## otherwise H-terminated Si(110), band of the bend of SiH bonded to Ge (mixed with the bend of H bonded to two Si; one mode per cell) at the reacting site after the step SiH2Cl* → SiH* + HCl(g) (at two bonded surface atoms (Ge-SiH2Cl and Ge-H)), 1.3 nm² supercell
r2SCAN+rVV10 results
remark: not checked against measurements; this method's intensities are noisy on Si and Ge, and weak ones by twofold or more; the product may have lower forms
infrared intensity (per cell, field normal to the surface): 3.1 km/mol